Computed values

Calculations on vacancy-compensated Sr-doped Pca2₁ Hf0.75Zr0.25O2, Sr on 3.12% of cation sites and vacancies on 1.56% of O sites (cell and ions relaxed to zero stress, single Hf23Zr8SrO63 SQS cell) with r2SCAN+rVV10 yield a mean bond distance of Sr to its bonded neighbours of 2.436 angstrom.

Calculations on rock-salt SrO with 1 Be for Sr in 16 formula units (stress-free, space group R3m) with r2SCAN+rVV10 (remark: not checked against measurements) yield an average Sr–ligand bond length of 2.552 angstrom, a shortest bond distance involving strontium of 2.348 angstrom, an effective coordination number (ECoN) of Sr of 5.8, a maximum Sr displacement from the ideal position of 0.16 angstrom, an average Be–ligand bond length of 1.622 angstrom and a shortest bond distance involving beryllium of 1.622 angstrom.